Simulation summary

crystal & symmetry & case & method & result \\
\hline
ordered Hf₀.₅Ti₀.₅N & No. 59 & +1.2% shear strain between [010] and [001] & DFT-PBE & mean NN distance 2.176 angstrom; shortest N–X distance (X in the first shell) 2.152 angstrom; longest center-to-vertex distance in the N coordination polyhedron 2.247 angstrom \\
HfSiC₂ & No. 160 & +3.38% shear strain between [11-20] and [1-100] & DFT-r2SCAN & mean NN distance 1.957 angstrom; shortest Hf–X distance (X in the first shell) 2.088 angstrom; longest center-to-vertex distance in the Hf coordination polyhedron 2.214 angstrom \\
Ti₄B₃C & No. 6 & +2.4% biaxial strain in the (001) plane, other dimensions held & DFT-PBE & mean NN distance 2.070 angstrom; shortest B–X distance (X in the first shell) 1.787 angstrom; longest center-to-vertex distance in the B coordination polyhedron 1.806 angstrom \\
Hg2TeS & R-3m & on the lattice of Pb2TeS & DFT-PBE & mean NN distance 3.094 angstrom; average distance from the Hg site to its 6 nearest neighbors 3.145 angstrom \\